WPt₂Se₆, two-dimensional crystal by PBE (remark: doubtful: the average over energy may be far from the value at the Fermi level itself, and can even change the other way) -> D(E) averaged from about 0.2 eV below to about 0.2 eV above EF 0.669 states/eV per atom
TaW3Mo2 [Amm2], +2.25% shear strain between [100] and [001] by AM05 -> D(E) averaged from about 0.2 eV below to about 0.2 eV above EF 0.436 states/eV per atom
B2 NiGa [Pm-3m] by PW91 -> D(E) averaged from about 0.2 eV below to about 0.2 eV above EF 0.447 states/eV per atom, mean magnitude of the group velocity on the Fermi surface 6.847 10⁵ m/s, intraband plasma frequency ωp (isotropic average) 7.094 eV, direction-averaged ρλ 7.203 10⁻¹⁶ Ω m²
WZrS₄ [P6̄m2] by optB86b-vdW (remark: doubtful) -> D(E) averaged from about 0.2 eV below to about 0.2 eV above EF 0.192 states/eV per atom
ZrNi₃ [Pm3̄m], on the lattice of TiNi3 by PBEsol (remark: doubtful: the average over energy may be far from the value at the Fermi level itself, and can even change the other way) -> D(E) averaged from about 0.2 eV below to about 0.2 eV above EF 0.576 states/eV per atom, mean magnitude of the group velocity on the Fermi surface 1.673 10⁵ m/s
SrMg [Pm3̄m] by PBEsol -> D(E) averaged from about 0.2 eV below to about 0.2 eV above EF 0.883 states/eV per atom, mean magnitude of the group velocity on the Fermi surface 4.678 10⁵ m/s
ZrMoTe₄ [P6̄m2], +3% biaxial strain in the (0001) plane by LDA (remark: doubtful) -> D(E) averaged from about 0.2 eV below to about 0.2 eV above EF 0.303 states/eV per atom
CrMoC2 [R-3m], +1% biaxial strain in the (0001) plane by PBE -> D(E) averaged from about 0.2 eV below to about 0.2 eV above EF 0.497 states/eV per atom, mean magnitude of the group velocity on the Fermi surface 3.802 10⁵ m/s, spin polarization near EF 24.11 %, max. atomic spin moment ms 1.862 μB, strain energy 2.880 meV per atom, avg. in-plane stress (+ = tension) 4.836 GPa
WMoSi₄ [C2/m], -2% biaxial strain in the (001) plane by PW91 -> D(E) averaged from about 0.2 eV below to about 0.2 eV above EF 0.086 states/eV per atom
L12 LuAl₃ by rev-vdW-DF2 -> D(E) averaged from about 0.2 eV below to about 0.2 eV above EF 0.331 states/eV per atom, polycrystalline shear modulus in the Voigt-Reuss-Hill approximation 64.65 GPa, aggregate Young's modulus Y (VRH) 153.0 GPa, C11 165.8 GPa, C12 38.03 GPa, C44 65.16 GPa
silver selenide [Cmce], on the lattice of Ag2Te by rev-vdW-DF2 -> D(E) averaged from about 0.2 eV below to about 0.2 eV above EF 0.078 states/eV per atom
ZrTi2NbN4 [P2/m] by rev-vdW-DF2 -> D(E) averaged from about 0.2 eV below to about 0.2 eV above EF 0.427 states/eV per atom
GaBAsSb [R3m] by PBEsol (remark: doubtful) -> D(E) averaged from about 0.2 eV below to about 0.2 eV above EF 0.351 states/eV per atom
Ga₂Pb [Fd3̄m] by LDA -> D(E) averaged from about 0.2 eV below to about 0.2 eV above EF 0.424 states/eV per atom
Zr₅C₂N₃ [C2/m], +1.5% uniaxial strain along [100] by PBE -> D(E) averaged from about 0.2 eV below to about 0.2 eV above EF 0.285 states/eV per atom
SbAuPdSn [P3m1] by PBEsol -> D(E) averaged from about 0.2 eV below to about 0.2 eV above EF 0.397 states/eV per atom, mean magnitude of the group velocity on the Fermi surface 8.661 10⁵ m/s, intraband plasma frequency ωp (isotropic average) 6.463 eV, in-plane Drude plasma frequency 6.882 eV, Drude plasma frequency for light polarized along c 5.531 eV, direction-averaged ρλ 11.59 10⁻¹⁶ Ω m²
MnFeAlAs [P2₁], +2% uniaxial strain along [100], other dimensions held by PBEsol -> D(E) averaged from about 0.2 eV below to about 0.2 eV above EF 0.611 states/eV per atom, spin polarization near EF -59.24 %, max. atomic spin moment ms 1.948 μB, strain energy 4.249 meV per atom, tension-positive uniaxial stress 5.277 GPa
LuLaTe6 [Amm2], +2.4% uniaxial strain along [100] by LDA -> D(E) averaged from about 0.2 eV below to about 0.2 eV above EF 0.268 states/eV per atom
W₃Re [P2/m], +2% biaxial strain in the (001) plane, other dimensions held by PBEsol -> D(E) averaged from about 0.2 eV below to about 0.2 eV above EF 0.742 states/eV per atom, mean magnitude of the group velocity on the Fermi surface 5.833 10⁵ m/s, strain energy 27.51 meV per atom, avg. in-plane stress (+ = tension) 14.01 GPa
WMoN₂ [P3m1] by PBE -> D(E) averaged from about 0.2 eV below to about 0.2 eV above EF 0.338 states/eV per atom
SbVAs₂F₂ [P6̄m2], -1.5% biaxial strain in the (0001) plane by PBE+D3(BJ) -> D(E) averaged from about 0.2 eV below to about 0.2 eV above EF 0.335 states/eV per atom, strain energy 5.357 meV per atom, avg. in-plane stress (+ = tension) -3.276 GPa
TaN [P63/mmc], on the lattice of MoN by LAK -> D(E) averaged from about 0.2 eV below to about 0.2 eV above EF 0.259 states/eV per atom
rock salt scandium antimonide by PBE -> D(E) averaged from about 0.2 eV below to about 0.2 eV above EF 0.184 states/eV per atom, mean magnitude of the group velocity on the Fermi surface 6.529 10⁵ m/s, intraband plasma frequency ωp (isotropic average) 2.842 eV, direction-averaged ρλ 41.22 10⁻¹⁶ Ω m²
Ag₄VO₄ [I4̄] by PBEsol (remark: doubtful) -> D(E) averaged from about 0.2 eV below to about 0.2 eV above EF 0.227 states/eV per atom